Simulation summary

beta-trisilicon tetranitride (space group P6_3/m), Re_Si, charge +1, spin 1, about Cs symmetry, nucleus: N with 2 Si at 1.76 Å and 1 Re at 1.94 Å, 1.94 Å from the atom with the most spin by PBEsol on HSE06 geometries → isotropic part of the nitrogen-14 hyperfine tensor -2.15 MHz, axial part b of the ¹⁴N hyperfine interaction (A∥ = a_iso + 2b) 2.31 MHz, ¹⁴N nuclear quadrupole coupling constant -1.37 MHz, ∫(ρ↑ − ρ↓) dV over the atom's Voronoi cell 0.150 electrons